Formula & Space group & Method & ΔHf [eV/atom] \\
\hline
SnPb5Si2 & I-4 & PET-OMAD-S (machine-learned potential) & 0.3 \\
HgSr2O3 & I4/mmm, tetragonal & DFT-r2SCAN & -2.1 \\
TiZr3P2Se4 & Pm, monoclinic & vdW-DF2 & -1.3 \\
Lu3TeS2 & P-3m1, trigonal & DFT-PBEsol & -1.7 \\